Simulation summary

r2SCAN predicts that the (101) facet of TbRhAs [Pnma, No. 62] has a work function Φ of 3.0 eV.

r2SCAN predicts that the (113) facet of Sc2NiAl8 [P4/mmm, No. 123] (no spin) has a work function Φ of 4.4 eV.

r2SCAN+rVV10 predicts that the (114) facet of HfZr2Rh3 [Immm, No. 71] has a work function Φ of 4.1 eV.

r2SCAN gives the (101) surface of ScMn2Al5 [I4/mmm] a work function Φ of 4.4 eV.

r2SCAN predicts that the (010) facet of Ta3AlC [Cmcm, No. 63] has a work function Φ of 4.3 eV.

r2SCAN predicts that the (112) surface of Ti3VMo [P21/m] has a work function Φ of 4.3 eV.

r2SCAN predicts that the (015) surface of HfTa2B4 [Immm] has a work function Φ of 4.5 eV.

r2SCAN+rVV10 gives the (010) facet of ZrAsTe [Immm, No. 71] a work function Φ of 5.1 eV.

r2SCAN gives the (110) facet of TaW [Fd-3m, No. 227] a work function Φ of 4.8 eV.

r2SCAN predicts that the (103) facet of UVC2 [Pnma, No. 62] has a work function Φ of 3.6 eV.

r2SCAN predicts that the (001) surface of HfZr4C5 [I4/mmm] has a work function Φ of 4.0 eV.

PBEsol predicts that the (0001) facet of La6Ir2Cu [P-31m, No. 162] has a work function Φ of 3.1 eV.